## intrinsic (111) stacking fault in a random A1-type Ag0.5Pd0.5 solid solution, no solute enrichment or depletion
r2SCAN results
remark: rough
expansion normal to the fault plane: 0.02 Å

## hexagonal SiC (P6_3mc, hexagonal), (4,2) single Shockley-type stacking fault on (0001), 6H, Zhdanov sequence towards the Si face, in-plane biaxial tension, strain 2%
r2SCAN results
expansion normal to the fault plane: 0.00 Å
−eΔφ across the fault, going toward the cation face (φ = electrostatic potential): -0.002 eV

## GaP (F-43m), antiphase boundary on (110), after sliding sideways from the ideal structure, with 2×10²⁰ free electrons per cm³
r2SCAN results
expansion normal to the fault plane: 0.02 Å

## intrinsic (111) stacking fault in a random A1-type Cu0.917Zn0.083 solid solution, no solute enrichment or depletion
r2SCAN results
remark: rough
expansion normal to the fault plane: 0.00 Å

## Cu3Pd (Pm-3m), superlattice extrinsic stacking fault on (111), with a shift of 1/3[-1-12] on each of two neighbouring planes
r2SCAN results
remark: rough
expansion normal to the fault plane: -0.04 Å

## cubic Ir3Ta (Pm-3m, cubic), SESF on the (111) plane, same fault vector 1/3[-1-12] applied at two adjacent planes in turn
r2SCAN results
remark: rough
expansion normal to the fault plane: -0.03 Å

## cubic Ge (Fd-3m, cubic), (111) ISF, εzz = +3% (z ∥ plane normal), enthalpy at the corresponding fixed σzz
r2SCAN results
expansion normal to the fault plane: 0.019 Å

## disordered bcc W0.5Ta0.5 alloy slipped on (110) by half the Burgers vector 1/2[1-11], no solute enrichment or depletion
r2SCAN results
remark: rough
expansion normal to the fault plane: 0.19 Å